Simulation summary

| compound | space group | case | functional | remark | surface energy [J/m²] |
|---|---|---|---|---|---|
| Y2PdGa | P4/mmm | (110) surface, 12.4 Å film | HISS | doubtful: it includes the strain energy of another functional's geometry | 1.14 |
| orthorhombic VMo3 | Immm, No. 71 | (0 1 0) surface plane, 4.4 Å film | r2SCAN | - | 3.01 |
| hexagonal Ni2SnSb | P-6m2, No. 187 | (11-20) surface plane, 7.8 Å film | LDA | doubtful: it includes the strain energy of another functional's geometry | 1.47 |
| monoclinic RhPt2Cu8 | C2/m, No. 12 | (1 0 0) surface plane, 12.7 Å film | r2SCAN+rVV10 | doubtful: it includes the strain energy of another functional's geometry | 2.48 |